DFT results

Formula  Symmetry  Case  Functional  Remark  Result
orthorhombic CdZnS2  Pmc2_1  S_Zn center  r2SCAN with HSE06 band edges  further charges may be stable  unpaired electron count at charge +2 0.00; unpaired electron count at charge +1 1; unpaired electron count at charge 0 0.00; unpaired electron count at charge -2 0.00
PbIBr  Pnma  Bi on Pb's site, in the growth that favours it most  r2SCAN+rVV10 with HSE06 band edges  further charges may be stable  formation energy at the VBM for charge state +1 -0.52 eV; formation energy at the VBM for charge state 0 1.89 eV; formation energy at the VBM for charge state -1 4.22 eV; formation energy at the VBM for charge state -2 7.11 eV; formation energy at the VBM for charge state -3 9.61 eV
RhSiTe  P21/c  (010) surface, ending in Si over Te  r²SCAN  -  outward displacement of the outermost Si atoms relative to the slab centre -0.12 Å
monoclinic AuCrTe4 (001) surface  P2/m  a half-occupied layer of Te termination above a half-occupied layer of Au, a half-occupied layer of Te and Te  r2SCAN+rVV10  -  WF 5.46 eV
GdScO3  Pnma  neutral O vacancy, site 8d at 0.2 0.56 0.69, O-rich  r²SCAN  -  ΔEf 6.93 eV
monoclinic Y2FeCoGe2C (001) surface  Cm  YGe termination above Co and, on the other side, YGe termination above Fe  r²SCAN  -  avg. surface energy γs 1.12 J/m²; average isotropic surface stress (positive = tensile) 1.3 N/m
H-phase Ti2AlC (10-11) surface  -  a half-occupied layer of C termination above Al  r²SCAN  -  WF 4.29 eV
Cu2Hg0.25Fe0.75SiS4  Pmn2_1  statistically disordered mixed crystal  r²SCAN  -  ΔHf -0.55 eV atom⁻¹
FeB-type zirconium monogermanide (210) surface  -  Ge termination above Zr  r²SCAN  -  WF 4.12 eV
hexagonal Y6Ni20P13 (21-30) surface  P-6  YNiP termination above NiP and P and, on the other side, YNi termination above Y  r²SCAN  -  avg. surface energy γs 1.81 J/m²; average isotropic surface stress (positive = tensile) 0.7 N/m
defect chalcopyrite zinc aluminum selenide  -  Li_Zn center  DD-RSH-CAM  further charges may be stable  E(0/−1) - E_VBM 0.70 eV; E_CBM - E(0/−1) 3.21 eV
monoclinic C16H17ClO2Sn (010) surface  Cc  H termination above H (out of HC), C2Cl (out of HC4Cl), H (out of H2C), C (out of HC2), HC, HC, HC (out of HC2), HC (out of H2C), O, H, HC2 (out of HC4Cl), H3C, C (out of HC), H and Sn, from the bulk band edges  HSE06  -  E_vac − E_CBM 1.46 eV
tetragonal Cu3Ag  P4/mmm  single aluminum impurity atom  r²SCAN  it replaces Ag; with a chemical potential of 0.0 eV for the replaced atom  solution enthalpy referenced to the pure solute element -0.81 eV
monoclinic BaCoN3 (001) surface  C2/m  N termination above N and Ba, from the bulk band edges  HSE06  -  E_vac − E_CBM 2.50 eV
monoclinic LiBa2ReN4  P2_1/m  C_N center, Wyckoff 2e, x = 0.38, y = 0.25, z = 0.63  HSE06  -  E(0/−1) - E_VBM 1.26 eV; E_CBM - E(0/−1) 1.56 eV
orthorhombic BaSbO(BO3)  Pnma  Be_B center  r2SCAN with HSE06 band edges  -  unpaired electron count at charge +1 0.00; unpaired electron count at charge 0 1; unpaired electron count at charge -1 0.00